tetragonal ordered CsSn₀.₅Ge₀.₅I₃ in P4/m
functional: DFT-PBEsol
remark: without LO-TO splitting
highest Γ-point phonon frequency: 125 cm⁻¹

MgAlSi in P4/nmm
functional: SevenNet-l3i5 (machine-learned potential)
remark: without LO-TO splitting
highest Γ-point phonon frequency: 231 cm⁻¹

rhombohedral ordered NiGe₀.₂₅Si₀.₇₅ in R3
functional: DFT-PBE
remark: without LO-TO splitting
highest Γ-point phonon frequency: 353 cm⁻¹

HgCdSe2 in P3m1, at 1 GPa
functional: DFT-PBE
remark: without LO-TO splitting
highest Γ-point phonon frequency: 176 cm⁻¹